Task: estimate the HISS result for the (110) surface of HfMoO4 (I41/amd) (3.5 Å film).
Answer: E_vac − E_CBM 2.09 eV

Task: estimate the optPBE-vdW result for LiO3Ru (R-3c, no. 167).
Answer: average DOS within approximately ±0.2 eV of the Fermi level 0.582 states/eV per atom

Task: estimate the vdW-DF3-opt2 result for a Ni dopant on a Pt site in C15 LaPt2 (1/16 substitution).
Answer: average DOS within approximately ±0.4 eV of the Fermi level 0.536 states/eV per atom

Q: What does r2SCAN give for AsCuNa2 (Cmcm, no. 63)?
A: The a-axis lattice constant is 8.804 Å, the unit cell dimension b is 7.151 Å and the unit-cell edge length c is 5.266 Å.

Q: What does LDA+U give for a 2D slab of F6NiSn2?
A: The E_vac − E_VBM is 7.28 eV.

Q: What does r²SCAN0 give for Co3CuMg2O8 (R3m, no. 160)?
A: The calculated HOMO-LUMO energy gap ΔEHL is 2.273 eV and the largest local magnetic moment (spin contribution) is 0.912 μ_B.

Task: estimate the PBEsol+D3(BJ) result for Ga2InP3 (C2, no. 5).
Answer: calculated minimum direct band gap 1.213 eV

Q: What does rVV10 give for the (110) surface of CoMgZr (Cmcm, no. 63) (thickness t = 12.4 Å)?
A: The average DOS within approximately ±0.2 eV of the Fermi level is 0.831 states/eV per atom.

Task: estimate the HSE06 result for PoTi (P6_3/mmc, no. 194) (remark: doubtful: it includes the strain energy of another functional's geometry).
Answer: formation energy per atom -0.22 eV per atom

Task: estimate the B3LYP result for a N dopant on an O site (5-fold site) in Ca6O8Ti (Fm-3m, no. 225) (6.25% N substitution) (remark: doubtful: the run may have ended in a false, metastable or unconverged electronic or spin state).
Answer: calculated width of the largest electronic gap close to EF 3.174 eV, calculated HOMO-LUMO energy gap ΔEHL 0.000 eV and largest local magnetic moment (spin contribution) 0.594 μ_B

Q: What does vdW-DF2 give for the (100) surface of AlGaIn2Te4 (C2, no. 5) (thickness t = 17.6 Å)?
A: The E_vac − E_CBM is 4.39 eV.

Task: estimate the vdW-DF3-opt1 result for a Hf dopant on a Ti site in GePdTi (P-62m, no. 189) (11.1% Hf substitution).
Answer: average DOS within approximately ±0.4 eV of the Fermi level 0.606 states/eV per atom

Task: estimate the GFN1-xTB (tight binding) result for C3N3P2Ti8 (P-3m1, no. 164).
Answer: C44 94.14 GPa and Poisson's ratio (Voigt–Reuss–Hill average) 0.311

Task: estimate the r²SCAN+rVV10 result for Cs2NaVF6 (R-3m) (remark: doubtful: the run may have ended in a false, metastable or unconverged electronic or spin state).
Answer: calculated width of the largest electronic gap close to EF 4.071 eV and calculated HOMO-LUMO energy gap ΔEHL 0.000 eV

Task: estimate the TPSS result for AgCrSe3Sr (P2_1/m, no. 11).
Answer: calculated width of the largest electronic gap close to EF 0.315 eV and calculated HOMO-LUMO energy gap ΔEHL 0.315 eV

Task: estimate the PET-OMat-S (machine-learned potential) result for Al2Co3Ti5 (P4/mmm, no. 123) (remark: without LO-TO splitting).
Answer: ω_max(Γ) 306 cm-1